Compound  Symmetry  Theory  Result
C12H22F3OP  Cc, #9  r2SCAN+rVV10  energy above the convex hull 152 meV atom⁻¹; cohesion energy 4.29 eV atom⁻¹; calculated density 1.35 g/cc
C18H20CuN4O6  P-1  r2SCAN+rVV10  shear modulus G 5.9 GPa; elastic modulus 15.6 GPa; Poisson ratio 0.32; calculated density 1.65 g/cc; K 10.1 GPa; universal elastic anisotropy index 6.7
Zr2ON2  P1, #1  HSE06  theoretical band-gap energy 2.65 eV
Sr2InAlSe5  Cmc21, #36  r2SCAN+rVV10  average net Bader charge per Sr atom 1.52 e; average net Bader charge per In atom 1.23 e; average net Bader charge per Al atom 2.22 e; average net Bader charge per Se atom -1.30 e
Ac3N3Br  R-3  r2SCAN+rVV10  ħω_p 2.17 eV; RMS Fermi velocity 3.83 ×10⁵ m/s; bulk resistivity × electron mean free path 41.8 ×10⁻¹⁶ Ω m²; lowest plasma frequency ωp 0.04 eV; maximum Drude plasma frequency 2.66 eV; ρλ product along the best axis 27.9 ×10⁻¹⁶ Ω m²
Cu2Zn3Ga  C2/m, #12  r2SCAN  small-sphere absorption in water over the 400–700 nm range 11 μm²/μm³; small-sphere absorption in water over the 700–1350 nm range 3.8 μm²/μm³
Mo4InGaC2  P-6m2, #187  r2SCAN  nearest-neighbour Mo–C distance 2.11 angstrom; nearest-neighbour Mo–Ga distance 2.73 angstrom; nearest-neighbour Mo–In distance 2.98 angstrom
La2MgSn8  P4/mmm, #123  r2SCAN  maximum ρλ over the transport axes 17.1 ×10⁻¹⁶ Ω m²
Ba2NiAgZn6  Fm-3m, #225  r2SCAN  unscreened plasma energy of the conduction electrons 3.93 eV; energy of the lowest-lying plasmon 10.41 eV; percentage of solar radiation absorbed by an opaque slab 46 %; visible light transmittance of a 10 nm film 18 %; mean ε2 over 800–2500 nm (interband only, no Drude term) 14
CsCo2PaO6  Cmcm, #63  r2SCAN+U  theoretical lowest direct bandgap 2.12 eV; theoretical band gap with SOC 2.00 eV
TlAgB2Cl8  R-3, #148  r2SCAN+rVV10  number of 3p electrons per chlorine atom in filled states 5.3; band center ε_3p − E_VBM of occupied Cl states -2.56 eV
Ca2Ga3Al4Ge  P-4m2, #115  r2SCAN  maximum ρλ over the transport axes 81.4 ×10⁻¹⁶ Ω m²